Simulation summary

compound  case  theory  remark  harmonic O–H bond-stretching wavenumber [cm^-1]  interatomic distance of the O–H bond [angstrom]  net Bader charge of H [e]
a-In-Ga-Zn-O (In:Ga:Zn = 4:1:1) containing an H_i defect  charge -1 (hydroxyl), O–Ga bond length 1.91 Å, O–In 2.28 and 2.61 Å, H to next O 2.46 Å  DFT (r2SCAN)  a learned potential made the glass; this method's wavenumbers just missed their lab check  3668  0.970  0.56